Computed values

Calculations on interstitial H (Hᵢ) in Ga₄As₃P (P-43m) with hybrid DFT (HSE06) yield an E(−1/+1) - E_VBM of 1.13 eV and an E_CBM - E(−1/+1) of 0.54 eV. Calculations on an Al–Sc defect pair (Al_Zr–Sc_Hf) in HfZrO₄ (Pc) (ordered alloy phase) with hybrid DFT (HSE06) (remark: the host may rearrange around Al_Zr–Sc_Hf(0); Al_Zr–Sc_Hf can rearrange into a lower defect) yield an E(−2/0) - E_VBM of 1.50 eV and an E_CBM - E(−2/0) of 4.08 eV. With hybrid DFT (HSE06), we obtain for an As substitutional on Ge (As_Ge) in BaGeF₆ (R-3m) an E(−1/+1) - E_VBM of 5.31 eV and an E_CBM - E(−1/+1) of 3.26 eV. Calculations on a Gd substitutional on Cu (Gd_Cu) in monoclinic Cu₂GeS₃ (Cc) (Wyckoff position 4a (0, 0.08, 0)) with r2SCAN with HSE06 band edges (remark: further charges may be stable; 4f levels left out) yield an E(0/+2) - E_VBM of 0.76 eV and an E_CBM - E(0/+2) of 0.44 eV. With r2SCAN+rVV10 with HSE06 band edges, we obtain for a Li substitutional on Zn (Li_Zn) in MgZnSe₂ (R3m) (remark: further charges may be stable) an E(−1/0) - E_VBM of 0.58 eV and an E_CBM - E(−1/0) of 2.19 eV. Calculations on a native Al interstitial (Alᵢ) in monoclinic SrAl₂O₄ with hybrid DFT (HSE06) yield an E(+1/+3) - E_VBM of 3.92 eV and an E_CBM - E(+1/+3) of 2.03 eV. With hybrid DFT (HSE06), we obtain for a N substitutional on Se (N_Se) in YSbSe₃ (P2₁/m) (2e (0.1, 0.25, 0.66)) an E(−1/0) - E_VBM of 0.04 eV and an E_CBM - E(−1/0) of 1.30 eV. With DD-RSH-CAM, we obtain for a Mg substitutional on Ga (Mg_Ga) in Ga₄GeSb₂Te (I-42m) an E(−1/0) - E_VBM of 0.01 eV and an E_CBM - E(−1/0) of 0.91 eV.